DFT results

1. monoclinic K₃RhCl₆ in P2₁/c: r2SCAN+rVV10 valence-band separation E_v1 − E_v2 0.00 eV